Simulation summary

- AbA–BcB–CaC–BcB stacking configuration of 4-layer WSe2, sites lettered from the bottom, anions in capitals: LDA (remark: not checked against measurements) lattice parameter fixed to that of the isolated monolayer 3.252 Å, dipole potential step (upper vacuum relative to lower vacuum) -65.6 mV, out-of-plane 2D polarization (positive upward) -0.581 pC/m